[DFT (r2SCAN)] Zn17La2 (space group R-3m, #166), (10-11) slab, top layer Zn, then LaZn2: WF = 3.83 eV
[DFT (r2SCAN)] RhYSi (space group Pnma, #62), (100) slab, top layer 2 Y, then Rh: WF = 3.15 eV
[DFT (r2SCAN)] half-Heusler YAuSn (space group F-43m), (110) surface, ending in YAuSn over YAuSn: WF = 3.87 eV
[DFT (r2SCAN)] LaIr2Ga2 (space group I4/mmm), (001) surface, ending in Ga over 2 Ir: WF = 4.64 eV
[DFT (r2SCAN)] Al13Mn4Si4 (space group F-43m, #216), (110) slab, top layer MnAl4, then Si: WF = 4.20 eV
[r2SCAN+rVV10] La4C2Br5 (space group Immm, #71), (001) slab, top layer LaBr2, then C: WF = 2.45 eV
[DFT (r2SCAN)] SrPdAgGe2 (space group I-4m2), (001) surface, ending in Ge over PdAg: WF = 4.53 eV
[r2SCAN+rVV10] La5Sb3Br (space group P63/mcm), (10-11) surface, ending in half a plane of Br over La: WF = 2.98 eV
[DFT (r2SCAN)] Al5Ba5Si (space group P-6m2, #187), (0001) slab, top layer BaSi, then Ba: WF = 2.67 eV
[DFT (r2SCAN)] Mo2Tm2C3 (space group C2/m, #12), (20-1) slab, top layer half a plane of C, then Tm: WF = 2.94 eV
[DFT (r2SCAN)] A15 Nb3Al (space group Pm-3n), (100) surface, ending in Nb2Al over Nb: WF = 4.16 eV
[DFT (r2SCAN)] Fe2YGe2 (space group I4/mmm, #139), (001) slab, top layer half a plane of Y, then Ge: WF = 3.04 eV
[DFT (r2SCAN)] Ga5CoSm (space group P4/mmm, #123), (101) slab, top layer half a plane of Sm, then Ga: WF = 3.46 eV
[DFT (r2SCAN)] NbTaSi2As2 (space group P4mm, #99), (100) slab, top layer TaSiAs, then NbSiAs: WF = 4.54 eV
[DFT (r2SCAN)] VGe2 (space group P6222), (10-10) surface, ending in half a plane of Ge over Ge: WF = 4.52 eV
[DFT (r2SCAN)] Ir4LaB4 (space group P42/n, #86), (100) slab, top layer Ir, then IrB: WF = 5.46 eV
[r2SCAN+rVV10] Bi2SnZn (space group I-42d, #122), (110) slab, top layer Bi, then ZnSn: WF = 4.35 eV
[DFT (r2SCAN)] ordered W0.25Mo0.75 (space group P4/mmm, #123), (100) slab, top layer WMo, then 2 Mo: WF = 3.92 eV
[DFT (r2SCAN)] IrMn3 (space group P63/mmc, #194), (10-10) slab, top layer 2 Mn, then MnIr: WF = 4.28 eV
[DFT (r2SCAN)] Zr2CuSi4 (space group Cmcm), (001) surface, ending in Zr2CuSi4 over Zr2CuSi4: WF = 4.37 eV
[DFT (r2SCAN)] RhSc6Te2 (space group P-62m, #189), (0001) slab, top layer Sc3Te2, then Sc3Rh: WF = 3.32 eV
[DFT (r2SCAN)] Nb7B4C4 (space group Immm), (101) surface, ending in B over Nb and C: WF = 3.89 eV
[DFT (r2SCAN)] L21 AlTaNi2, (100) slab, top layer half a plane of Ni, then TaAl: WF = 4.58 eV
[DFT (r2SCAN)] V4TaB6 (space group Cmmm, #65), (001) slab, top layer TaV2B2, then V2B4: WF = 4.51 eV
[DFT (r2SCAN)] Sn2Rh (space group I4/mcm, #140), (100) slab, top layer Sn, then Rh: WF = 4.40 eV
[DFT (r2SCAN)] Pd3Ti2 (space group Cmcm, #63), (100) slab, top layer Pd, then Ti: WF = 4.75 eV
[DFT (r2SCAN)] tetragonal perovskite SRO (space group I4/mcm, #140), (001) slab, top layer RuO2, then SrO: WF = 5.14 eV; vs measured: SrRuO3 (Pnma): work function 5.3 eV (approximate value)
[DFT (r2SCAN)] UFeGa5 (space group P4/mmm), (100) surface, ending in 3 Ga over UFeGa2: WF = 4.43 eV
[DFT (r2SCAN)] koutekite (Cu5As2), (110) slab, top layer half a plane of Cu, then As and Cu: WF = 5.05 eV
[DFT (r2SCAN)] CuMn2O4 (space group I41/amd), (001) surface, ending in Cu over 2 O: WF = 4.12 eV
[DFT (r2SCAN)] RuMn (space group Pm-3m, #221), (100) slab, top layer Ru, then Mn: WF = 4.00 eV
[DFT (r2SCAN)] ErZnAsO (space group P4/nmm), (001) surface, ending in half a plane of Zn over As: WF = 4.73 eV